Calculated properties

WLaN3 [Pmc21] by DFT (LDA) -> heat of formation -1.35 eV atom⁻¹
Ga2In2P3Sb [Cmm2] by DFT-HSE06 -> calculated bandgap energy 0.75 eV
CoSn2 [I4/mcm], +1.2% uniaxial strain along [100] by DFT-r2SCAN -> minimum optical phonon frequency ω_min at the Γ point (imaginary modes negative) 98.30 cm⁻¹
ZnCo2Fe [Fm-3m] by DFT-PBEsol -> total magnetic moment per atom 1.19 Bohr magnetons per atom
Al3As2Sb [P3m1] by DFT (LDA) -> K0 68 GPa
CuRhZrSc [F-43m], +2.25% biaxial strain in the (001) plane by PET-OMAD-S (machine-learned potential) -> mean atomic volume 17.0 Å³ per atom
HgCdSTe [R3m], -2.4% biaxial strain in the (10-10) plane by DFT-r2SCAN -> out-of-plane strain ε⊥ for the (10-10) orientation 2.694 %
In2ScYN4 [P4mm] by HISS (remark: without LO-TO splitting) -> highest-frequency Γ mode without LO–TO splitting 668 cm⁻¹
Co2YP2 [I4/mmm] by revTPSS (remark: doubtful: it includes the strain energy of another functional's geometry) -> heat of formation -1.08 eV atom⁻¹
Sr2YScPt4Zn2 [C222] by PET-MAD-S 1.6 (machine-learned potential) -> transverse sound velocity vt of the polycrystalline aggregate 1.724 km/s, elastic Debye temperature θD 205.6 K
SeAs2O6F2 [P-3] by RS-DDH -> calculated bandgap energy 4.83 eV
NiCrF6 [R-3] by DFT-r2SCAN (remark: not the ground state) -> minimum optical phonon frequency ω_min at the Γ point (imaginary modes negative) -115.5 cm⁻¹
Li3ClI2 [Imm2] by r2SCAN+D3(BJ) -> hole effective mass (harmonic mean over directions) 1.115 m₀
Pb2Sn3Si3 [Amm2], at 2 GPa by DFT-PBEsol -> DOS within ~0.2 eV of EF 0.144 states/eV per atom
CuAg2AsS4 [I-42m] by DFT (LDA) -> single-crystal elastic constant C44 27.41 GPa, polycrystalline Poisson's ratio ν (Hill average) 0.377, vL (polycrystal) 4.579 km/s, transverse sound velocity vt of the polycrystalline aggregate 2.033 km/s, elastic Debye temperature θD 251.1 K
Lu2S2Te [Immm] by DFT-PBEsol -> low-frequency dielectric constant 15.8
Sc2SiO5 [I41/amd] by DFT-PBEsol -> heat of formation -3.31 eV atom⁻¹
Ta3In [P4/mmm] by SCAN+rVV10 -> DOS within ~0.2 eV of EF 0.519 states/eV per atom, mean carrier speed at the Fermi energy 3.918 10⁵ m/s
Lu3Li2NaS6 [C2/m] by DFT-r2SCAN (remark: doubtful) -> electron band mass 0.47 m₀
YLuLi2Se4 [P2/m] by DFT-PBEsol -> hole effective mass (harmonic mean over directions) 0.571 m₀, modulus of rigidity (Hill average) 29.53 GPa, modulus of elasticity (Hill average) 73.07 GPa, polycrystalline Poisson's ratio ν (Hill average) 0.237, vL (polycrystal) 3.892 km/s
Ir3CoNb2 [R-3m] by SevenNet-0 (machine-learned potential) -> single-crystal elastic constant C44 52.94 GPa, polycrystalline Poisson's ratio ν (Hill average) 0.398, vL (polycrystal) 4.747 km/s, transverse sound velocity vt of the polycrystalline aggregate 1.952 km/s, elastic Debye temperature θD 266.1 K
In2Cu [P4/nmm], on the lattice of AuIn2 by DFT-PBEsol -> DOS within ~0.2 eV of EF 0.416 states/eV per atom, ħω_p (directional average) 7.837 eV, unscreened plasma energy in the basal plane 7.976 eV, free-carrier plasma energy in the c direction 7.552 eV, bulk resistivity × MFP, directional mean 9.595 10⁻¹⁶ Ω m², in-plane ρ0 × λ (⊥ c) 9.367 10⁻¹⁶ Ω m²
Cd4STe3 [R3m] by DFT (LDA) (remark: doubtful: it includes the strain energy of another functional's geometry) -> heat of formation -0.39 eV atom⁻¹
BaPbTe2 [R-3m] by DFT-r2SCAN -> mean atomic volume 39.4 Å³ per atom